Calculated properties

Q: What does PBEsol give for a (100)-oriented surface of BaMg$_{2}$Sn$_{2}$ (#129) (7.3 Å film)?
A: The surface energy is 0.8 J/m².

Task: estimate the HSE06 result for a (110)-oriented surface of TiVMoCo (#216) (8.4 Å film) (remark: doubtful: it includes the strain energy of another functional's geometry).
Answer: surface energy 2.9 J/m²

Task: estimate the PBEsol result for the (10-10) surface of KCoCl3 (P63/mmc) (17.7 Å film).
Answer: surface energy 0.1 J/m²

Q: What does HSE06 give for the (001) surface of In (P4132) (8.1 Å film) (remark: doubtful: it includes the strain energy of another functional's geometry)?
A: The surface energy is 0.3 J/m².
In experiments on In (I4/mmm), the mean surface energy is 0.63 J/m² (generally measured just below melting point).

Q: What does PET-OMat-S (machine-learned potential) give for a (010)-oriented surface of Ba$_{4}$SbS$_{2}$ (#63) (14.6 Å film)?
A: The surface energy is 0.3 J/m².

Q: What does PBEsol give for a (100)-oriented surface of Rh$_{3}$In (#139) (3.9 Å film)?
A: The surface energy is 2.0 J/m².

Q: What does SevenNet-0 (machine-learned potential) give for a (100)-oriented surface of CaMg$_{2}$Cu$_{4}$ (#140) (7.7 Å film)?
A: The surface energy is 0.8 J/m².

Task: estimate the r2SCAN+SOC result for a (100)-oriented surface of SrIr$_{2}$In$_{2}$ (#139) (4.5 Å film) (remark: doubtful: it includes the strain energy of another functional's geometry).
Answer: surface energy 1.1 J/m²

Task: estimate the LDA result for a (001)-oriented surface of Ni$_{2}$SeTe$_{2}$ (#2) (5.0 Å film) (remark: doubtful: it includes the strain energy of another functional's geometry).
Answer: surface energy 0.4 J/m²

Task: estimate the PET-MAD-S 1.6 (machine-learned potential) result for the (001) surface of Li3Ba2NbN4 (C2/c) (9.6 Å film).
Answer: surface energy 1.0 J/m²

Q: What does r²SCAN give for the (001) surface of LaCrS3 (Pnma) (13.0 Å film)?
A: The surface energy is 0.8 J/m².

Task: estimate the PBEsol+D3(BJ) result for a (100)-oriented surface of HgSn$_{3}$SbAs (#11) (8.7 Å film) (remark: doubtful: it includes the strain energy of another functional's geometry).
Answer: surface energy 0.7 J/m²

Task: estimate the MACE-MPA-0 (machine-learned potential) result for a (100)-oriented surface of BaGaAl (#129) (8.9 Å film).
Answer: surface energy 0.5 J/m²

Q: What does r²SCAN give for a (0001)-oriented surface of YHg$_{3}$ (#194) (9.7 Å film)?
A: The surface energy is 0.8 J/m².

Q: What does PBEsol+U+SOC give for a (110)-oriented surface of Gd$_{2}$AgZn (#123) (5.1 Å film) (remark: doubtful: it includes the strain energy of another functional's geometry)?
A: The surface energy is 1.1 J/m².

Q: What does PET-OMAD-S (machine-learned potential) give for a (110)-oriented surface of CaSn$_{2}$S$_{3}$ (#139) (11.4 Å film)?
A: The surface energy is 0.2 J/m².

Task: estimate the r²SCAN result for the (101) surface of Y5NiAu4 (P4/mmm) (6.9 Å film).
Answer: surface energy 1.2 J/m²

Task: estimate the PBEsol result for the (010) surface of InGa2P2Sb (Imm2) (6.2 Å film).
Answer: surface energy 0.7 J/m²

Task: estimate the BEEF-vdW result for the (100) surface of In4GaAsSb4 (I-4m2) (4.5 Å film) (remark: doubtful: it includes the strain energy of another functional's geometry).
Answer: surface energy 0.3 J/m²

Q: What does HSE06 give for the (11-20) surface of Mg2CdHgTe4 (P3m1) (6.9 Å film)?
A: The surface energy is 0.2 J/m².

Q: What does LAK give for a (110)-oriented surface of SnS (#87) (11.8 Å film) (remark: doubtful: it includes the strain energy of another functional's geometry)?
A: The surface energy is 0.1 J/m².

Q: What does WC give for a (010)-oriented surface of La$_{2}$NiAu$_{2}$ (#12) (8.0 Å film) (remark: doubtful: it includes the strain energy of another functional's geometry)?
A: The surface energy is 1.4 J/m².

Q: What does r²SCAN give for the (110) surface of Rb2AgNiF6 (Fm-3m) (8.9 Å film)?
A: The surface energy is 0.5 J/m².

Q: What does PBEsol give for a (0001)-oriented surface of TaRh$_{3}$ (#194) (8.8 Å film)?
A: The surface energy is 2.7 J/m².

Task: estimate the LDA result for a (11$\bar{2}$0)-oriented surface of KBiSeTe (#160) (10.9 Å film) (remark: doubtful: it includes the strain energy of another functional's geometry).
Answer: surface energy 0.5 J/m²

Q: What does r2SCAN+SOC give for a (001)-oriented surface of TiTaO$_{4}$ (#13) (5.0 Å film)?
A: The surface energy is 1.3 J/m².

Task: estimate the HSE06 result for a (110)-oriented surface of AuCu (#221) (10.8 Å film) (remark: doubtful: it includes the strain energy of another functional's geometry).
Answer: surface energy 1.0 J/m²

Task: estimate the vdW-DF-C09 result for a (010)-oriented surface of Au$_{2}$Ag$_{7}$Ga$_{2}$ (#12) (4.0 Å film) (remark: doubtful: it includes the strain energy of another functional's geometry).
Answer: surface energy 1.5 J/m²

Q: What does HSE06 give for a (100)-oriented surface of CaLa$_{2}$O$_{2}$ (#139) (8.2 Å film) (remark: doubtful: it includes the strain energy of another functional's geometry)?
A: The surface energy is 0.6 J/m².

Q: What does r²SCAN give for a (10$\bar{1}$1)-oriented surface of MgNi$_{6}$Ga$_{8}$ (#148) (11.2 Å film)?
A: The surface energy is 1.7 J/m².

Task: estimate the PBEsol result for a (110)-oriented surface of TiNbRu$_{2}$ (#123) (8.6 Å film).
Answer: surface energy 2.6 J/m²

Q: What does TM give for a (010)-oriented surface of BaCu$_{2}$Al (#59) (3.5 Å film) (remark: doubtful: it includes the strain energy of another functional's geometry)?
A: The surface energy is 1.2 J/m².